| compound | symmetry | functional | calculated absorption onset relative to the band gap [eV] | photon energy at which the direct absorption coefficient reaches 10 μm⁻¹ [eV] | α at 589 nm (direct transitions only) [per μm] | photovoltaic efficiency limit of a 0.5 μm film from direct optical transitions [%] |
|---|---|---|---|---|---|---|
| CaBi2Se4 | R-3m, #166 | r2SCAN+rVV10 shifted to the HSE06 gap | 0.48 | 2.34 | 3.3 | 22.3 |